Within r2SCAN meta-GGA, SnPtS4 (P3m1) is found to have an electron effective mass of 0.53 m₀.
Within r2SCAN meta-GGA, a 2D sheet of LuLaTe6 (under an in-plane biaxial strain of -2.4%) (remark: doubtful) is found to have an electron work function of 4.69 eV.